## CsCl-type RuV
LDA results
DOS within ~0.2 eV of E$_{F}$: 1.508 states/eV per atom
mean Fermi speed: 3.161 10⁵ m/s
G$_{H}$: 84.02 GPa
VRH Young's modulus: 229.8 GPa
c$_{11}$: 363.8 GPa
c$_{12}$: 250.6 GPa

## hexagonal Cr$_{2}$N, biaxially strained by +1.5% in the (0001) plane, cell otherwise fixed
PBEsol results
DOS within ~0.2 eV of E$_{F}$: 1.015 states/eV per atom
elastic strain energy: 8.867 meV per atom
average of the two in-plane principal stresses (tension taken as positive): 9.702 GPa

## PtAgRu$_{4}$ (P4/mmm)
PBE results
DOS within ~0.2 eV of E$_{F}$: 1.627 states/eV per atom
DOS spin polarization near E$_{F}$: 10.03 %
maximum local spin moment: 0.653 μB

## rock-salt YSe (Fm-3m), at 3 GPa
LDA (VWN) results
DOS within ~0.2 eV of E$_{F}$: 0.476 states/eV per atom
mean Fermi speed: 8.759 10⁵ m/s

## 1T-TaS$_{2}$
LDA results
DOS within ~0.2 eV of E$_{F}$: 0.483 states/eV per atom
mean Fermi speed: 5.417 10⁵ m/s

## B2 PtMn (Pm-3m)
r²SCAN results
remark: not the ground state
DOS within ~0.2 eV of E$_{F}$: 0.446 states/eV per atom
mean Fermi speed: 7.362 10⁵ m/s
DOS spin polarization near E$_{F}$: -31.51 %
maximum local spin moment: 4.101 μB
energy relative to the P4/mmm phase: 19.84 meV per atom
measured: PtMn (P4/mmm): ordered moment = 4.3 μB (for Mn, atomically ordered)

## W3Fe (R-3m)
PBE results
DOS within ~0.2 eV of E$_{F}$: 0.749 states/eV per atom
mean Fermi speed: 4.641 10⁵ m/s
DOS spin polarization near E$_{F}$: 30.91 %
maximum local spin moment: 2.310 μB

## NbN (P63mc)
PBEsol results
DOS within ~0.2 eV of E$_{F}$: 0.296 states/eV per atom
mean Fermi speed: 3.337 10⁵ m/s

## Ga$_{2}$S$_{2}$Te (I4/mmm), lattice fixed to that of In$_{2}$S$_{2}$Te
PBE+D3 results
DOS within ~0.2 eV of E$_{F}$: 0.837 states/eV per atom

## ZrV (Cmmm)
PBEsol results
DOS within ~0.2 eV of E$_{F}$: 1.781 states/eV per atom
mean Fermi speed: 3.406 10⁵ m/s
DOS spin polarization near E$_{F}$: -3.16 %
maximum local spin moment: 0.495 μB

## PtCuAl (F-43m)
rSCAN results
DOS within ~0.2 eV of E$_{F}$: 0.381 states/eV per atom
mean Fermi speed: 9.646 10⁵ m/s

## PbSiGe$_{2}$ (R3m), +1.6% uniaxial deformation along [0001]
WC results
DOS within ~0.2 eV of E$_{F}$: 0.160 states/eV per atom
mean Fermi speed: 6.494 10⁵ m/s

## Ge2SiC (P-4m2), +2% biaxial strain in the (100) plane
LAK results
DOS within ~0.2 eV of E$_{F}$: 0.027 states/eV per atom
elastic strain energy: 10.67 meV per atom
average of the two in-plane principal stresses (tension taken as positive): 4.711 GPa

## CoPtNi$_{2}$ (C2/m)
PBE results
DOS within ~0.2 eV of E$_{F}$: 1.287 states/eV per atom
mean Fermi speed: 2.523 10⁵ m/s
DOS spin polarization near E$_{F}$: -72.66 %
maximum local spin moment: 1.760 μB

## AuSn$_{2}$Sb$_{2}$ (Aea2), (001) biaxial strain, ε = -2%
r²SCAN results
remark: doubtful: it relaxed to a cell whose proportions differ from the given one's by over 8%
DOS within ~0.2 eV of E$_{F}$: 0.421 states/eV per atom
average of the two in-plane principal stresses (tension taken as positive): 1.502 GPa

## PdPb$_{2}$ (I4/mcm)
r²SCAN results
DOS within ~0.2 eV of E$_{F}$: 0.478 states/eV per atom